Simulation summary

- Sc2O2Se (P63/mmc): r2SCAN electron eff. mass (ab plane) 0.70 m₀, me* along c 1.1 m₀
- orthorhombic PdNiCe₂Ge₄ (No. 38): r2SCAN E_f -0.79 eV/atom
- monoclinic Y₂SiSe (No. 15): r2SCAN mean Bader effective charge QB of Y 1.76 e, mean Bader effective charge QB of Si -2.05 e, mean Bader effective charge QB of Se -1.47 e
- orthorhombic InRu₂Sc₈ (No. 44), Mössbauer hyperfine parameters of 99Ru: r2SCAN δ(Ru) relative to metallic Ru 0.14 mm/s, Ru quadrupole coupling constant 0.62 mm/s, Vzz at the Ru nucleus 8.06 ×10²¹ V/m², EFG asymmetry parameter η at the Ru site 0.89
- orthorhombic NiBa₂F₆ (No. 64): r2SCAN+U calculated band-gap energy 3.39 eV
- monoclinic MoTa₅ (No. 12): r2SCAN real part of the dielectric function at 633 nm -0.93, absorptive part ε2 of the complex permittivity for 633 nm light 14
- orthorhombic WIn₂Ba₃O₉ (No. 71): r2SCAN density-of-states mass of conduction electrons 3.9 m₀, Nc at 300 K 2e+20 cm⁻³, spacing of the two lowest CBs 0.01 eV, effective mass of a hole (m*h) 1.3 m₀, hole DOS mass mdh 3.3 m₀, effective density of states for holes at T = 300 K 1.5e+20 cm⁻³
- tetragonal Ga₇AgLa₂ (No. 115): r2SCAN ρ × λ (worst axis) 92.4 ×10⁻¹⁶ Ω m²